crystal; case; functional; remark; result
O-vacancy defect near the interface of an amorphous HfO₂ film on amorphous InGa₃Zn₂O₈; mixed Ga/Zn coordination (2 Ga, 1 Zn), 5.0 Å inside a-InGa₃Zn₂O₈ from interface 1; HSE06; "one site in one model; one charge is only metastable; the glass itself may hold the carrier; includes a wider rearrangement of the stack; a lower structure may be missing; this method missed its lab check"; "E(+2/0) − EV, with EV of amorphous InGa₃Zn₂O₈ 3.56 eV; EC − Et (+2/0, a-InGa₃Zn₂O₈) -0.69 eV; E(+2/0) − EV, with EV of amorphous HfO₂ 3.15 eV; EC − Et (+2/0, a-HfO₂) 2.41 eV"
O-vacancy defect near the interface of an amorphous Al₂O₃ film on amorphous InGa₃Zn₂O₈; d = 6.3 Å from interface 1 into a-InGa₃Zn₂O₈, first shell 1 Ga / 2 In / 1 Zn; HSE06; "one site in one model; one charge is only metastable; the glass itself may hold the carrier; a lower structure may be missing; this method missed its lab check"; "E(+2/0) − EV, with EV of amorphous InGa₃Zn₂O₈ 3.14 eV; EC − Et (+2/0, a-InGa₃Zn₂O₈) -0.27 eV; E(+2/0) − EV, with EV of amorphous Al₂O₃ 2.91 eV; EC − Et (+2/0, a-Al₂O₃) 2.53 eV"